Computed values

Q: What does r²SCAN+U shifted to the HSE06 gap give for V4MgO10 (space group Pmm2)?
A: The calculated onset above band gap is 0.46 eV, the onset of direct absorption at 10 per μm is 3.96 eV, the direct absorption at 589 nm is 1.2 per μm and the efficiency of an ideal solar cell 0.5 μm thick by direct absorption is 8.4 %.